At the r²SCAN level, orthorhombic ordered Si₀.₅Ge₀.₅ (space group Pmma) ((4,4) superlattice) shows a mean distance from Si to its 4 nearest neighbours of 2.381 Å.